DFT results

We ran r2SCAN ΔSCF on r2SCAN+rVV10 geometries on a surface Zn atom (bonded to 2 O and 2 F, and to F of the adsorbate; 2.7 Å below the adsorbate-free surface's top heavy atom) beside reacted XeF2 (split into FXe (on O) and F (on Zn)) on fluorinated wurtzite ZnO(10-10), with 11.9 F per nm² (coverage 0.75 per nm²) (remark: its lab check passed, but had no case like this; the surface is metastable, as it has a lower form; its calibration, in a metal, may not carry over; other products may be lower) and found that its core-level Zn 2p3/2 binding energy (from the vacuum level of the adsorbate-free surface, calibrated to one measured line) is 1028.60 eV.